Compound  Symmetry  Case  Theory  Remark  Result
α-quartz SiO2  P3221  interstitial Fe, charge +1, spin 3/2, about C2 symmetry, nucleus: O with 2 Si at 1.64 to 1.65 Å and 1 Fe at 2.11 Å, 2.11 Å from the atom with the most spin, mean of 2 alike  DD-PBE0 on HSE06 geometries  -  ¹⁷O hyperfine coupling (Axx + Ayy + Azz)/3 -6.67 MHz; A_dip(¹⁷O) (A∥ = A_iso + 2A_dip) -1.13 MHz; e²qQ/h for ¹⁷O -5.06 MHz; net unpaired spin inside the atomic Voronoi polyhedron 0.021 electrons
wurtzite zinc(II) oxide  -  F_O-Vac_Zn pair, charge 0, spin 1/2, about C1 symmetry, nucleus: O with 3 Zn at 2.00 to 2.01 Å, with the most spin  DD-PBE0 on HSE06 geometries  -  ¹⁷O hyperfine coupling (Axx + Ayy + Azz)/3 -52.1 MHz; A_dip(¹⁷O) (A∥ = A_iso + 2A_dip) -123 MHz; e²qQ/h for ¹⁷O -12.8 MHz; net unpaired spin inside the atomic Voronoi polyhedron 0.835 electrons
α-Al2O3  R-3c  As on Al's site, charge -3, spin 1/2, about C1 symmetry, nucleus: O with 3 Al at 1.81 to 1.85 Å and 1 As at 1.99 Å, 1.99 Å from the atom with the most spin  HSE06  this charge is never the stable one  ¹⁷O hyperfine coupling (Axx + Ayy + Azz)/3 -50.8 MHz; A_dip(¹⁷O) (A∥ = A_iso + 2A_dip) -10.6 MHz; e²qQ/h for ¹⁷O -1.58 MHz; EFG asymmetry (Vxx − Vyy)/Vzz 0.27; net unpaired spin inside the atomic Voronoi polyhedron 0.072 electrons; PAW-sphere s spin population of the atom 0.006 electrons
m-hafnium dioxide  -  Au_Hf defect, charge +2, spin 1/2, about C1 symmetry, nucleus: O with 1 Au at 2.07 Å and 3 Hf at 2.23 to 2.54 Å, 2.55 Å from the atom with the most spin  r²SCAN on HSE06 geometries  in a test radical the isotropic part was over 25% off the all-electron value  ¹⁷O hyperfine coupling (Axx + Ayy + Azz)/3 -13.2 MHz; A_dip(¹⁷O) (A∥ = A_iso + 2A_dip) -10.5 MHz
HfZrO4  Pc  Ti on Hf's site, polar orthorhombic phase, Hf and Zr in alternate (001) planes, charge -2, spin 1, about C1 symmetry, nucleus: O with 2 Zr at 2.09 to 2.21 Å, 1 Hf at 2.13 Å and 1 Ti at 2.26 Å, 2.26 Å from the atom with the most spin  DD-PBE0 on HSE06 geometries  -  ¹⁷O hyperfine coupling (Axx + Ayy + Azz)/3 0.73 MHz; A_dip(¹⁷O) (A∥ = A_iso + 2A_dip) -0.86 MHz; e²qQ/h for ¹⁷O -1.34 MHz; net unpaired spin inside the atomic Voronoi polyhedron 0.036 electrons
InGaZnO4  P2/m  N on O's site next to a vacancy of In, Ga and Zn ordered in rows, charge 0, spin 1, on the In site with 6 O at a mean 2.19 Å and the O site with 1 Ga and 3 In at a mean 2.15 Å, about C1 symmetry, nucleus: O with 2 Ga at 1.87 to 2.19 Å and 2 Zn at 1.95 to 1.97 Å, 3.06 Å from the atom with the most spin  r²SCAN on HSE06 geometries  in a test radical the isotropic part was over 25% off the all-electron value  ¹⁷O hyperfine coupling (Axx + Ayy + Azz)/3 -6.67 MHz; A_dip(¹⁷O) (A∥ = A_iso + 2A_dip) -2.04 MHz
zircon-type hafnium orthosilicate  -  Vac_Si defect, charge -3, spin 1/2, about Cs symmetry, nucleus: O with 1 Si at 1.62 Å and 2 Hf at 2.26 Å, 2.22 Å from the atom with the most spin  r²SCAN on HSE06 geometries  this charge is never the stable one; in a test radical the isotropic part was over 25% off the all-electron value  ¹⁷O hyperfine coupling (Axx + Ayy + Azz)/3 -82.9 MHz; A_dip(¹⁷O) (A∥ = A_iso + 2A_dip) -14.4 MHz
β-gallia  -  Cu_Ga defect, charge +1, spin 3/2, on the Ga site with 6 O at a mean 2.00 Å, about Cs symmetry, nucleus: O with 2 Ga at 1.93 Å and 1 Cu at 2.03 Å, 2.03 Å from the atom with the most spin  DD-PBE0 on HSE06 geometries  -  ¹⁷O hyperfine coupling (Axx + Ayy + Azz)/3 -41.9 MHz; A_dip(¹⁷O) (A∥ = A_iso + 2A_dip) -30.3 MHz; e²qQ/h for ¹⁷O -6.62 MHz; net unpaired spin inside the atomic Voronoi polyhedron 0.670 electrons
monoclinic ZrO2  P21/c  N on O's site, charge 0, spin 1/2, on the O site with 3 Zr at a mean 2.09 Å, about C1 symmetry, nucleus: O with 3 Zr at 2.04 to 2.17 Å, 2.79 Å from the atom with the most spin  HSE06  this charge is never the stable one  ¹⁷O hyperfine coupling (Axx + Ayy + Azz)/3 -11.4 MHz; A_dip(¹⁷O) (A∥ = A_iso + 2A_dip) -5.68 MHz; net unpaired spin inside the atomic Voronoi polyhedron 0.033 electrons; PAW-sphere s spin population of the atom 0.002 electrons; spin-up minus spin-down p occupation in the atom's PAW sphere 0.028 electrons
alpha-quartz germanium oxide  P3121  B_Ge defect, charge +1, spin 1, about C1 symmetry, nucleus: O with 1 B at 1.38 Å and 1 Ge at 1.76 Å, 2.38 Å from the atom with the most spin  r²SCAN on HSE06 geometries  a lower, rearranged state exists; in a test radical the isotropic part was over 25% off the all-electron value  ¹⁷O hyperfine coupling (Axx + Ayy + Azz)/3 -10.3 MHz; A_dip(¹⁷O) (A∥ = A_iso + 2A_dip) 5.03 MHz
rutile (titania)  -  Cu_Ti defect, charge +2, spin 5/2, about C1 symmetry, nucleus: O with 1 Cu at 1.97 Å and 2 Ti at 2.13 to 2.16 Å, 1.97 Å from the atom with the most spin, mean of 3 alike  PBEsol on HSE06 geometries  a lower, rearranged state exists; not a gapped ground state in this method  ¹⁷O hyperfine coupling (Axx + Ayy + Azz)/3 -11.9 MHz; A_dip(¹⁷O) (A∥ = A_iso + 2A_dip) -15.5 MHz; e²qQ/h for ¹⁷O -7.30 MHz; net unpaired spin inside the atomic Voronoi polyhedron 0.812 electrons
rutile SnO2  P42/mnm  N on O's site next to interstitial H, charge +1, spin 1/2, about Cs symmetry, nucleus: O with 3 Sn at 2.06 to 2.07 Å, 2.93 Å from the atom with the most spin, mean of 2 alike  r²SCAN on HSE06 geometries  a lower, rearranged state exists; in a test radical the isotropic part was over 25% off the all-electron value  ¹⁷O hyperfine coupling (Axx + Ayy + Azz)/3 -0.52 MHz; A_dip(¹⁷O) (A∥ = A_iso + 2A_dip) -1.99 MHz